First-principles data

- amorphous Si3N4 with 4.3 NH2 and 4.3 NH per nm², MoCl5 adsorbed on a full inhibitor layer of CF3COOH (bound by CF3COOH + NH2* → C2O2F3* + NH3; 3.4 per nm²), less one molecule per cell,, 1.16 nm² cell: transition-state theory on r²SCAN+rVV10 (remark: not checked against measurements; one patch of a glass that a learned potential made; the slab has a lower form; with estimated vibrations) Arrhenius activation energy of molecular desorption at 400 °C 1.11 eV, log₁₀ of the Arrhenius prefactor for desorption of the intact molecule, in s⁻¹, at 400 °C 18.1, log10[k_des,mol (s⁻¹)] at 250 °C 7.4, log10[k_des,mol (s⁻¹)] at 400 °C 9.8, log10[k_des,mol (s⁻¹)] at 550 °C 11.3
- (101) face of α-cristobalite (SiO2) bearing 4.9 single silanol groups per square nanometer, RuO4 adsorbed, 1.63 nm² periodic slab model: transition-state theory on optB88-vdW//r²SCAN+rVV10 (remark: not checked against measurements) Arrhenius activation energy of molecular desorption at 250 °C 0.37 eV, log10[k_des,mol (s⁻¹)] at 150 °C 10.7, log10[k_des,mol (s⁻¹)] at 250 °C 11.6, log10[k_des,mol (s⁻¹)] at 350 °C 12.1, log10[k_des,mol (s⁻¹)] at 450 °C 12.5
- hydroxylated m-ZrO2(-111) surface (4.5 bridging OH/nm²), tricarbonyl(trimethylenemethane)ruthenium adsorbed on a full inhibitor layer of acetic acid (bound by AcOH + OH* → C2H3O2* + H2O; 4.5 per nm²), less one molecule per cell,, 1.33 nm² periodic slab model: transition-state theory on rev-vdW-DF2//r²SCAN+rVV10 (remark: not checked against measurements; with estimated vibrations) Arrhenius activation energy of molecular desorption at 250 °C 0.62 eV, log10[k_des,mol (s⁻¹)] at 150 °C 10.1, log10[k_des,mol (s⁻¹)] at 250 °C 11.5, log10[k_des,mol (s⁻¹)] at 350 °C 12.5
- bare Cu(111), dichlorobis(cyclopentadienyl)hafnium adsorbed on a full inhibitor layer of acetylacetone (enol) (bound by Hacac → C5H7O2* + ½ H2; 2.7 per nm²), 1.48 nm² cell: transition-state theory on r²SCAN+rVV10 (remark: not checked against measurements; the inhibitors move aside, over an unknown barrier; with estimated vibrations) Arrhenius activation energy of molecular desorption at 250 °C 0.73 eV, log₁₀ of the Arrhenius prefactor for desorption of the intact molecule, in s⁻¹, at 250 °C 17.6, log10[k_des,mol (s⁻¹)] at 150 °C 9.0, log10[k_des,mol (s⁻¹)] at 250 °C 10.7, log10[k_des,mol (s⁻¹)] at 350 °C 11.8
- clean (110) facet of Mo, bis(tert-butylimido)bis(dimethylamido)molybdenum adsorbed on a full inhibitor layer of aniline (bound by aniline → C6H6N* + ½ H2; 2.6 per nm²), 1.54 nm² periodic slab model: transition-state theory on r²SCAN+rVV10 (remark: not checked against measurements; with estimated vibrations) Arrhenius activation energy of molecular desorption at 250 °C 0.83 eV, log₁₀ of the Arrhenius prefactor for desorption of the intact molecule, in s⁻¹, at 250 °C 19.7, log10[k_des,mol (s⁻¹)] at 150 °C 9.7, log10[k_des,mol (s⁻¹)] at 250 °C 11.7, log10[k_des,mol (s⁻¹)] at 350 °C 12.9
- clean (0001) facet of Ru, tetrakis(dimethylamido)hafnium adsorbed on a full inhibitor layer of trimethoxy(propyl)silane (bound by Si(nPr)(OMe)3 → SiC6H15O3* + ½ H2; 1.9 per nm²), less one molecule per cell,, 1.57 nm² periodic slab model: transition-state theory on r²SCAN+rVV10 (remark: not checked against measurements; with estimated vibrations) Arrhenius activation energy of molecular desorption at 250 °C 2.14 eV, log₁₀ of the Arrhenius prefactor for desorption of the intact molecule, in s⁻¹, at 250 °C 23.6, log10[k_des,mol (s⁻¹)] at 150 °C -1.9, log10[k_des,mol (s⁻¹)] at 250 °C 3.0, log10[k_des,mol (s⁻¹)] at 350 °C 6.3
- amorphous HfO2 with 6.7 OH per nm², tetrakis(tert-butoxo)hafnium adsorbed on a full inhibitor layer of (dimethylamino)trimethylsilane (bound by SiMe3(NMe2) + H* → SiC3H9* + C2H7N; 2.5 per nm²), less one molecule per cell,, 1.19 nm² cell: transition-state theory on optB88-vdW//r²SCAN+rVV10 (remark: not checked against measurements; crowded by its periodic images; one patch of a glass that a learned potential made; with estimated vibrations) Arrhenius activation energy of molecular desorption at 250 °C 1.58 eV, log10[k_des,mol (s⁻¹)] at 150 °C 2.0, log10[k_des,mol (s⁻¹)] at 250 °C 5.6, log10[k_des,mol (s⁻¹)] at 350 °C 8.1
- clean (110) facet of W, methanethiol adsorbed, 1.13 nm² periodic slab model: transition-state theory on r²SCAN+rVV10 Arrhenius activation energy of molecular desorption at 250 °C 1.80 eV, log₁₀ of the Arrhenius prefactor for desorption of the intact molecule, in s⁻¹, at 250 °C 17.4, log10[k_des,mol (s⁻¹)] at 150 °C -4.1, log10[k_des,mol (s⁻¹)] at 250 °C 0.1, log10[k_des,mol (s⁻¹)] at 350 °C 2.8, log10[k_des,mol (s⁻¹)] at 450 °C 4.8